Calculated properties

Q: What does HSE12s+SOC give for the (001) orthorhombic TaCuGe surface (Pnma) (3.7 Å thick film)?
A: The density of states within about 0.2 eV of the Fermi energy is 0.558 states/eV per atom.

Q: What does r2SCAN meta-GGA give for a neutral interstitial B atom (B_{i}) in orthorhombic Y5Co2Cu (Fmmm) (supercell size: 32 atoms)?
A: The density of states within about 0.4 eV of the Fermi energy is 0.937 states/eV per atom.

Q: What does r2SCAN meta-GGA give for a neutral vacancy on the Se sublattice (VSe) (site 5 of 7) in trigonal Zn8SSe7 (P3m1) (48-atom supercell, elemental reference states)?
A: The formation energy is 4.0 eV.

Task: estimate the PBEsol+DMFT result for a neutral vacancy on the Co sublattice (VCo) in cubic ScCoPdAl (F-43m) (supercell size: 32 atoms).
Answer: maximum long-time d-shell magnetic moment in the paramagnetic phase 0.614 μB and largest instantaneous d-shell magnetic moment 1.499 μB

Q: What does r²SCAN+SOC give for a neutral Bi-on-Pt antisite defect (BiPt) (site 4 of 4) in tetragonal Pt9Sn2Bi (P4/mmm) (24-atom supercell, elemental reference states) (remark: doubtful: it includes the strain energy of another functional's geometry)?
A: The formation energy is 2.4 eV.

Q: What does DFT (PBEsol) give for orthorhombic La2Y2BiSb (Imma)?
A: The density of states within about 0.4 eV of the Fermi energy is 1.124 states/eV per atom, the Hill shear modulus is 30.81 GPa, the Hill Young's modulus E_H is 78.67 GPa, the maximum zone-centre phonon frequency ω_max of the modelled cell is 175.8 cm-1, the enthalpy of mixing ΔH_mix from the P4/nmm end members LaYBi and LaYSb is 2.180 meV per atom and the Poisson's ratio ν_H in the Hill approximation is 0.277.

Q: What does HSE12s give for tetragonal ZrPd5Ag2 (I4/mmm)?
A: The density of states within about 0.4 eV of the Fermi energy is 0.293 states/eV per atom.

Task: estimate the DFT (PBEsol) result for beta-TiCu3.
Answer: average volume per atom 12 Å^3/atom

Task: estimate the DFT (PBEsol) result for a neutral vacancy on the S sublattice (VS) (site 1 of 2) in trigonal Cd3S2Te (P3m1) (24-atom supercell, elemental reference states).
Answer: formation energy 2.7 eV

Q: What does MS-PBEl give for Cr2Pt6B (Fm-3m)?
A: The spin polarisation in the vicinity of the Fermi level is 72.49 % and the max. atomic spin moment m_s is 3.448 μB.

Q: What does SevenNet-l3i5 (machine-learned potential) give for the (001) monoclinic RbNaMgO2 surface (C2/c) (4.6 Å thick film)?
A: The surface energy per unit area is 0.6 J/m^2.

Task: estimate the r²SCAN+SOC result for rhombohedral HfZr7C4N (R3m) (remark: doubtful: it includes the strain energy of another functional's geometry).
Answer: heat of formation -1.0 eV/atom

Task: estimate the BLYP result for Hf2WTiO8 (Imm2).
Answer: density of states within about 0.4 eV of the Fermi energy 0.368 states/eV per atom, spin polarisation in the vicinity of the Fermi level 51.94 % and max. atomic spin moment m_s 1.214 μB

Q: What does HSE06 hybrid DFT give for the (110) surface of Ca2Pd3 (Cmce) (7.0 Å film)?
A: The density of states within about 0.2 eV of the Fermi energy is 0.273 states/eV per atom.

Q: What does DFT (PBEsol) give for hexagonal La6GaSb2 (P-62m)?
A: The average volume per atom is 31 Å^3/atom.

Task: estimate the HSE06 hybrid DFT result for a thin film exposing the (110) face of BaSrIn (about 14 Å thick, with lanthanum in place of the outermost barium).
Answer: density of states within about 0.2 eV of the Fermi energy 1.006 states/eV per atom

Task: estimate the r2SCAN meta-GGA result for the (001) monoclinic Fe2IrRh6 surface (C2/m) (12.9 Å thick film).
Answer: density of states within about 0.2 eV of the Fermi energy 1.179 states/eV per atom, spin polarisation in the vicinity of the Fermi level 13.55 % and max. atomic spin moment m_s 3.418 μB

Task: estimate the rev-vdW-DF2 result for the (010) orthorhombic TiPtGe2 surface (Pmc21) (19.3 Å thick film).
Answer: density of states within about 0.2 eV of the Fermi energy 0.644 states/eV per atom

Task: estimate the HSE06 hybrid DFT result for the (001) monoclinic La4RuAu surface (C2/c) (12.2 Å thick film) (remark: doubtful: it includes the strain energy of another functional's geometry).
Answer: surface energy per unit area 0.9 J/m^2

Task: estimate the DFT (PBEsol) result for a neutral Sc-on-Tl antisite defect (ScTl) (site 2 of 2) in rhombohedral ScTl2InBr6 (R3) (30-atom supercell, elemental reference states).
Answer: formation energy -0.1 eV

Task: estimate the DFT (PBEsol) result for a neutral vacancy on the Ni sublattice (VNi) (next to 4 Fe, 4 Ni, 2 Pd and 2 Pt) in monoclinic Fe3Pt4PdNi4 (Pm) (supercell size: 24 atoms).
Answer: density of states within about 0.4 eV of the Fermi energy 0.949 states/eV per atom, spin polarisation in the vicinity of the Fermi level -48.37 %, total magnetic moment per cell 26.95 μB and max. atomic spin moment m_s 3.172 μB

Task: estimate the HSE03+SOC result for the (100) tetragonal AuAl surface (I4/mcm) (13.1 Å thick film).
Answer: computed band-gap energy 0.0 eV
In the lab, bulk AuAl (phase not stated) shows a band gap of 0 eV (metallic, no gap).

Q: What does r2SCAN meta-GGA give for Lu substituting for La (next to 10 Mg and 3 Pd) in Mg4La2PtPd (Amm2) (1 in 6)?
A: The density of states within about 0.4 eV of the Fermi energy is 0.528 states/eV per atom.

Task: estimate the rMS-RPBEl result for the (0001) hexagonal BaMo3Te3 surface (P63/m) (11.4 Å thick film).
Answer: density of states within about 0.2 eV of the Fermi energy 0.495 states/eV per atom

Q: What does r²SCAN+SOC give for substitutional In (InW) (12-fold site) in cubic W (tungsten) (Pm-3n) (substituted fraction x = 1/32) (remark: doubtful: it includes the strain energy of another functional's geometry)?
A: The substitutional energy is 1.8 eV.

Task: estimate the r²SCAN+D3(BJ) result for Ir on the Cu site (IrCu) in orthorhombic CuC2N3 (copper(I) dicyanamide) (Cmcm) (doped with 25% iridium) (remark: doubtful: the moment doesn't fit the electron count, so bands are partly filled on this k-mesh).
Answer: total magnetic moment per cell 1.333 μB and max. atomic spin moment m_s 0.609 μB

Q: What does r²SCAN+D3(BJ)-ATM+SOC give for a sheet of HfZrS2Te2 (Cm) (2 layers)?
A: The energy of cleavage is 0.3 J/m^2.

Task: estimate the MACE-MPA-0+D3(BJ) (machine-learned potential) result for a neutral vacancy on the Se sublattice (VSe) (site 2 of 2) in monoclinic ZrSe2Br2 (C2/m) (30-atom supercell, elemental reference states).
Answer: formation energy 0.7 eV

Task: estimate the MACE-MPA-0 (machine-learned potential) result for a neutral Ge vacancy in SnGeSi2O8 (P2/m) (48-atom cell, from the pure elements).
Answer: formation energy 9.8 eV

Task: estimate the DFT (PBEsol) result for tetragonal La2FeAlO6 (I4/m) (remark: not the ground state).
Answer: total magnetic moment per atom 0.5 μ_B/atom

Task: estimate the SG4 result for tetragonal HgMoIr2 (P4/mmm).
Answer: density of states within about 0.4 eV of the Fermi energy 0.597 states/eV per atom

Q: What does r2SCAN meta-GGA give for the (10-10) surface of InGa3Al2N6 (P31m) (4.8 Å film)?
A: The EA is 4.1 eV.